Computed values

Calculations on the band of the Si-N stretch of NH2 bonded to Si (mixed with the motion of the slab's own bonds; 4 modes per cell) at the reacting site before the step Ru(chd)(CO)3 → Ru(chd)(CO)2* + CO (chd = 1,3-cyclohexadiene) on β-Si<sub>3</sub>N<sub>4</sub>(0001) (NH<sub>2</sub>: 6.0 nm⁻², NH: 6.0 nm⁻²) (computational cell 1.5 nm² in area) with DFT (PBEsol) (remark: not checked against measurements; rough, from few k-points) yield a per-cell infrared absorption intensity summed over x and y in the surface plane of 400 km/mol. With r²SCAN+rVV10, we obtain for the band of the symmetric C-H stretch of CH3 bonded to Si (3 modes per cell) at the reacting site after the step SiMe3Cl → SiMe3* + Cl* on TiN(100), clean surface (computational cell 1.2 nm² in area) (remark: not checked against measurements; the product may have lower forms) an IR band intensity per simulation cell (electric field along the surface normal) of 0.1 km/mol. With DFT (PBEsol), we obtain for the band of the O-H stretch of hydrogen-bonded OH bonded to Si (the higher in wavenumber of 2 such; one mode per cell) at the reacting site before the step Sn-O-H* + HfCl4 → Sn-O-HfCl3* + HCl (earlier: SnCl4 binds at O-H and loses Cl as HCl, then H2O replaces the grafted group's Cl with OH, releasing HCl (three times)) on α-cristobalite SiO2(101) with 4.9 single silanols per nm² (1.6 nm² cell) (remark: not checked against measurements) an IR band intensity per simulation cell (electric field along the surface normal) of 320 km/mol. With rev-vdW-DF2, we obtain for the band of the W-Cl stretch of Cl bonded to Ru and W (one mode per cell) at the reacting site after the step WCl4* → WCl3* + Cl* (earlier: WCl5 dissociates at its bond to Cl) on bare Ru(0001) (1.0 nm² cell) (remark: not checked against measurements; the product may have lower forms) an IR band intensity per simulation cell (electric field along the surface normal) of 1.7 km/mol. Calculations on the band of the C-C stretch of CH3 bonded to C (mixed with the rock of CH3 bonded to C; skeletal bend at C bonded to three C and N; the highest in wavenumber of 4 such; 2 modes per cell) at the reacting site before the step O-SiH2(NHtBu)* + H2O → O-SiH2(OH)* + tBuNH2 (earlier: SiH2(NHtBu)2 binds at O-H and loses NHtBu as tBuNH2) on amorphous InGaZnO<sub>4</sub> with 6.9 OH/nm² (computational cell 1.2 nm² in area) with r²SCAN+rVV10 (remark: not checked against measurements; one small patch, and a learned potential made the glass) yield an IR band intensity per simulation cell (electric field along the surface normal) of 22 km/mol. With DFT (PBEsol), we obtain for the band of the O-H stretch of OH bonded to two Al (one mode per cell) at the reacting site before the step O-SiMe3* + TiCl4 → O-TiCl3* + SiMe3Cl (earlier: SiMe3(NMe2) binds at O-H and loses NMe2 as HNMe2) on hydroxylated α-Al2O3(0001), with 15.3 bridging OH per nm² (1.4 nm² cell) (remark: not checked against measurements; rough, from few k-points) a per-cell infrared absorption intensity summed over x and y in the surface plane of 44 km/mol. With DFT (PBEsol), we obtain for the band of the bend of SiH bonded to two Cl and Ge (the higher in wavenumber of 2 such; one mode per cell) at the reacting site after the step SiH2Cl2(g) → SiHCl2* + H* (at the two atoms of one dimer (bare Ge and bare Ge)) on clean Ge(001)-2×1 (2.6 nm² cell) (remark: not checked against measurements; the product may have lower forms; rough, from few k-points) a per-cell infrared absorption intensity summed over x and y in the surface plane of 43 km/mol. Calculations on the band of the C-C stretch of CH bonded to two C (mixed with the Si-C stretch of C bonded to two C and Si; bend of CH bonded to two C; the 4th highest in wavenumber of 4 such; one mode per cell) at the reacting site after the step Si-H* + SiPh(OMe)3 → Si-SiPh(OMe)2* + MeOH on Si(100)-(2×1), with one H on each dimer atom (1.2 nm² cell) with DFT (PBEsol) (remark: not checked against measurements; the product may have lower forms) yield an IR band intensity per simulation cell (electric field along the surface normal) of 8.2 km/mol. Calculations on the band of the skeletal bend at N bonded to two C and two Mo (mixed with the rock of CH3 bonded to N; symmetric Mo-N stretch of N bonded to two C and two Mo; one mode per cell) at the reacting site before the step NMe2* → MeN=CH2* + H* (earlier: NMe2 is adsorbed alone) on pristine Mo(110) (computational cell 1.1 nm² in area) with DFT (PBEsol) (remark: not checked against measurements) yield an IR band intensity per simulation cell (electric field along the surface normal) of 0.0 km/mol. With r²SCAN+rVV10, we obtain for the band of the skeletal bend at C bonded to O and Ru (mixed with the symmetric Ru-C stretch of C bonded to O and Ru; skeletal bend at Ru bonded to three Al and six C; the highest in wavenumber of 3 such; 2 modes per cell) at the reacting site after the step Ru(dmbd)(CO)3 → Ru(dmbd)(CO)2* + CO* (dmbd = 2,3-dimethylbutadiene) on pristine Al(111) (computational cell 1.1 nm² in area) (remark: not checked against measurements; the product may have lower forms) an IR band intensity per simulation cell (electric field along the surface normal) of 21 km/mol. Calculations on the band of the antisymmetric Hf-O stretch of O bonded to two Hf and Mo (mixed with the skeletal bend at Mo bonded to Cl and five O; skeletal bend at Hf bonded to seven O; one mode per cell) at the reacting site before the step O-H* + O-MoO2Cl* → (O)2MoO2* + HCl (earlier: MoO2Cl2 binds at O-H and loses Cl as HCl) on HfO<sub>2</sub>(001) (monoclinic, hydroxylated, 7.6 bridging OH/nm²) (computational cell 1.1 nm² in area) with DFT (PBEsol) (remark: not checked against measurements; less sure, as it couples to atoms that were held) yield an IR band intensity per simulation cell (electric field along the surface normal) of 54 km/mol. With rev-vdW-DF2, we obtain for the band of the rock of CH3 bonded to C (mixed with the twist of CH2 bonded to C and Zn; twist of CH2 bonded to C and Rh; the highest in wavenumber of 4 such; 2 modes per cell) at the reacting site after the step ZnEt2 → ZnEt* + Et* on pristine Rh(111) (computational cell 1.0 nm² in area) (remark: not checked against measurements; the product may have lower forms) an IR band intensity per simulation cell (electric field along the surface normal) of 0.0 km/mol. Calculations on the band of the rock of CH3 bonded to N (the higher in wavenumber of 2 such; one mode per cell) at the reacting site after the step SiMe3(NMe2) → SiMe3* + NMe2* on InAs(110), clean surface (computational cell 1.6 nm² in area) with rev-vdW-DF2 (remark: not checked against measurements; the product may have lower forms) yield an IR band intensity per simulation cell (electric field along the surface normal) of 0.0 km/mol. Calculations on the band of the Si-C stretch of CH3 bonded to Si (mixed with the wag of SiH2 bonded to C and Si; one mode per cell) at the reacting site after the step SiH3CH3(g) → SiH2CH3* + H* (at the two atoms of one dimer (bare Si and bare Si)) on clean Si0.5Ge0.5(001)-2×1 (2.5 nm² cell) with rev-vdW-DF2 (remark: not checked against measurements; the product may have lower forms) yield an IR band intensity per simulation cell (electric field along the surface normal) of 14 km/mol. Calculations on the band of the symmetric C-H stretch of CH3 bonded to Si (the lower in wavenumber of 2 such; one mode per cell) at the reacting site after the step SiMe3(NMe2) → SiMe3* + NMe2* on GaN(10-10), clean surface (computational cell 1.0 nm² in area) with rev-vdW-DF2 (remark: not checked against measurements; the product may have lower forms) yield an IR band intensity per simulation cell (electric field along the surface normal) of 8.9 km/mol. With DFT (PBEsol), we obtain for the band of the antisymmetric C-H stretch of CH3 bonded to N (the higher in wavenumber of 2 such; 5 modes per cell) at the reacting site after the step O-H* + Hf(NMe2)4 → O-Hf(NMe2)3* + HNMe2 on AlN(10-10) slab with a single H adsorbed on every top-layer N and a single OH on every top-layer Al (computational cell 0.9 nm² in area) (remark: not checked against measurements; the product may have lower forms) an IR band intensity per simulation cell (electric field along the surface normal) of 17 km/mol. Calculations on the band of the antisymmetric C-H stretch of CH3 bonded to Si and W (2 modes per cell) at the reacting site after the step SiMe3(NMe2) → SiMe3* + NMe2* on pristine W(110) (computational cell 1.1 nm² in area) with rev-vdW-DF2 (remark: not checked against measurements; the product may have lower forms) yield an IR band intensity per simulation cell (electric field along the surface normal) of 0.0 km/mol. Calculations on the band of the antisymmetric deformation of CH3 bonded to Si (6 modes per cell) at the reacting site before the step Cl* + SiMe3* → SiMe3Cl (earlier: SiMe3Cl dissociates at its bond to Cl) on pristine Ir(111) (computational cell 1.0 nm² in area) with DFT (PBEsol) (remark: not checked against measurements) yield an IR band intensity per simulation cell (electric field along the surface normal) of 3.2 km/mol. Calculations on the band of the bend of OH bonded to Ti (mixed with the Ti-O stretch of OH bonded to Ti; the 2nd highest in wavenumber of 4 such; 2 modes per cell) on anatase TiO<sub>2</sub>(001) with a terminal OH density of 4.7 nm⁻² (computational cell 1.3 nm² in area) with DFT (PBEsol) (remark: not checked against measurements; the real surface's full reconstruction is left out) yield an IR band intensity per simulation cell (electric field along the surface normal) of 29 km/mol. With DFT (PBEsol), we obtain for the band of the O-H stretch of weakly hydrogen-bonded OH bonded to two La (one mode per cell) at the reacting site before the step O-H* + MoO2Cl2 → O-MoO2Cl* + HCl on hydroxylated hexagonal La2O3(0001), with 10.0 OH per nm² (1.2 nm² cell) (remark: not checked against measurements; one of several forms of this termination; rough, from few k-points) a per-cell infrared absorption intensity summed over x and y in the surface plane of 8.3 km/mol.